Simulation summary

* (CH$_{3}$)$_{3}$CNH$_{2}$ on Cp-precovered Rh(111) (1.9 Cp/nm²), 1.57 nm² cell: optB88-vdW//rev-vdW-DF2 (remark: the same calculation in rev-vdW-DF2 missed its lab check on clean surfaces; the clean surface's cell may differ in width) change in adsorption energy from the clean surface (positive if weaker) 0.15 eV
* the reaction TiCl4* + H* → TiCl3* + HCl* on Al-terminated Al3Ti(110) precovered with 17.1 H per nm², 1.4 nm² cell: rev-vdW-DF2 (remark: this method missed its lab check on clean surfaces' barriers; the barrier may be far too high, as the path may not begin at the reactant's lowest pose; the surface itself rearranges; the layer rearranges into a higher form than its reference, and a lower one may exist; the search may have missed a lower arrangement of the layer; it binds differently on the clean surface) energy of the transition state less that on the clean surface, both relative to the gas 1.68 eV